Simulation summary

r2SCAN+rVV10 predicts that Bi1 Se5 Sn4 (I4) has an occupation n_5p per Sn atom of 1.8, an occupation n_4p per Se atom of 4.5 and an occupied Se 4p band center relative to the Fermi level of -4.02 eV.